First-principles data

* GaAlSbBi (R3m), (11-20) surface, 6.7 Å film: HSE06+D3(BJ) CBM depth below vacuum 4.49 eV
* AgCuAl2 (R3m), (11-20) surface, 8.6 Å film: MACE-MPA-0 (machine-learned potential) surface energy per unit area 0.95 J/m²
* ordered PbZr0.5Ti0.5O3 (#107), neutral missing oxygen atom (VO) (next to 1 Ti), periodic cell with 30 atoms: GGA-PBE mean outward displacement of first-shell atoms from the defect site 0.150 angstrom, maximum displacement of a host atom from its unrelaxed position 0.150 angstrom
* potassium lanthanum titanium oxide KLaTi2O6 (#38), neutral missing titanium atom (VTi), periodic cell with 40 atoms: r2SCAN+D3(BJ)-ATM (remark: doubtful: the moment doesn't fit the electron count, so bands are partly filled on this k-mesh) total spin moment ms of the cell 3.797 Bohr magnetons, maximum site-projected spin moment 0.803 Bohr magnetons
* ZrTe5 (zirconium pentatelluride), neutral missing tellurium atom (VTe) (next to 4 Te and 2 Zr) in a sheet, periodic cell with 36 atoms: GGA-PBE thickness t measured between outermost atomic centres 5.390 angstrom, mean outward displacement of first-shell atoms from the defect site -0.080 angstrom, maximum displacement of a host atom from its unrelaxed position 0.165 angstrom
* PtCu2 intermetallic (#139), (100)-oriented surface, 4.1 Å slab: GGA-PBE theoretical bandgap energy 0.00 eV
* TaNb2CN2 (#44), +1.5% biaxial strain in the (001) plane, indexed on the ordered cell: GGA-PBE DOS within ~0.4 eV of EF 0.391 states/eV per atom
* wolframite-type manganese molybdate, iron dopant on a manganese site (FeMn), 1 out of 4: GGA-PBEsol (remark: not the ground state) total spin moment ms of the cell 18.97 Bohr magnetons, maximum site-projected spin moment 3.696 Bohr magnetons
* ordered Hf0.4Zr0.6S2, chlorine dopant on a sulfur site (ClS) (site 2 of 5) in a sheet, 1 out of 20: GGA-PBE theoretical maximum bandgap in the neighbourhood of the Fermi energy 1.270 eV, theoretical ε(lowest unoccupied) − ε(highest occupied) 0.000 eV
* MoFe3 intermetallic (#194): GGA-PBEsol net spin moment 0.27 μ_B/atom
* Au2Cu intermetallic (#164): DFT-LDA DOS within ~0.2 eV of EF 0.280 states/eV per atom, average electron speed at the Fermi level 11.46 10⁵ m/s
* Si3N4 (silicon nitride), film with its surfaces parallel to the (0001) planes, t ≈ 7 Å, outermost N atoms replaced with Sb: GGA-PBE CBM depth below vacuum 3.64 eV
* potassium antimonide KSb (#14), (010)-oriented surface, 7.1 Å slab: GGA-PBE theoretical lowest direct band-gap energy E_dir 0.337 eV; vs experiment: bulk KSb (P21/c): band gap 0.9 eV
* Sb2Te3 (antimony telluride) (#166): PBE+D3(BJ) a-axis length 4.265 angstrom, c-axis length 29.74 angstrom; vs experiment: a = 4.25 Å
* Sr2TiSnO6 (Fm-3m): DFT-LDA enthalpy of formation -3.10 eV atom⁻¹
* Si2CGe (P3m1), (11-20) surface, 5.1 Å film: GGA-PBEsol mean nearest-neighbour distance 1.996 angstrom, slab thickness d between the centres of the outermost atoms 4.590 angstrom, minimum interatomic distance 1.797 angstrom
* ScLiSn intermetallic (#216), neutral missing tin atom (VSn), relative to the pure elements, supercell of 24 atoms: GGA-PBEsol (remark: doubtful: it includes the strain energy of another functional's geometry) formation enthalpy 3.47 eV
* Hf2Se3S3 (Pm), sheet, 1 layer: PBE+D3(BJ) (remark: doubtful) CBM depth below vacuum 5.39 eV
* CuAl3 (C2/m), (010) surface, 7.0 Å film: GGA-PBEsol vacuum work function 4.24 eV
* PtSeS (#156), neutral oxygen in an interstitial position (O_i), periodic cell with 36 atoms: rev-vdW-DF2 DOS within ~0.4 eV of EF 0.202 states/eV per atom
* ZnSnO3 (R32): MACE-MPA-0 (machine-learned potential) elastic tensor component C44 46.29 GPa, VRH Poisson's ratio 0.357, longitudinal wave velocity of the polycrystalline aggregate 5.859 km s⁻¹, polycrystalline transverse sound velocity 2.766 km s⁻¹, elastic-constant Debye temperature TD 406.6 K
* LaFe4P12 (Im-3), Ni substituting for Fe, 25% Ni: GGA-PBEsol a-axis length 7.756 angstrom, mean distance between the dopant and its 6 nearest neighbours 2.284 angstrom, change in average atomic volume 0.499 %
* GaAl2PSb2 (#156): DFT-LDA (remark: doubtful: it includes the strain energy of another functional's geometry) enthalpy of formation -0.21 eV atom⁻¹
* magnesium zinc chloride Mg2ZnCl6 (#12), two-dimensional structure, 2 ML: PBE+D3(BJ) ionization energy 7.96 eV
* hafnium zirconium titanium nitride HfZrTiN3 (#156), neutral missing hafnium atom (VHf), periodic cell with 24 atoms: AM05 DOS within ~0.4 eV of EF 0.311 states/eV per atom
* (110) CsCl-type IrAl surface, 4.2 Å slab: GGA-PBE (remark: doubtful: it includes the strain energy of another functional's geometry) surface energy per unit area 2.12 J/m²
* Ti2CN (R-3m): optB88-vdW DOS within ~0.4 eV of EF 0.340 states/eV per atom
* (001) rock-salt rubidium chloride surface (#225), 13.4 Å slab: DFT-LDA (remark: doubtful: it includes the strain energy of another functional's geometry) surface energy per unit area 0.17 J/m²
* ruthenium nickel silicide RuNiSi4 (#123): PW91 (remark: doubtful: it includes the strain energy of another functional's geometry) enthalpy of formation -0.30 eV atom⁻¹
* MgSiN2 (P3m1), Al substituting for Si, 1 in 9: GGA-PBEsol a-axis length 3.086 angstrom, c-axis length 5.296 angstrom, ⟨dNN⟩ at the dopant site 1.786 angstrom, change in average atomic volume 0.459 %
* Mg3Zn4S6Se (P1), neutral Mg vacancy (site 2 of 3), 28-atom cell: GGA-PBEsol (remark: doubtful: the moment doesn't fit the electron count, so bands are partly filled on this k-mesh) total spin moment ms of the cell 0.763 Bohr magnetons, maximum site-projected spin moment 0.148 Bohr magnetons
* Ti3MoSi2C6 (C2), neutral Si vacancy, 36-atom cell, from the pure elements: r2SCAN+SOC (remark: doubtful: it includes the strain energy of another functional's geometry) formation enthalpy 3.39 eV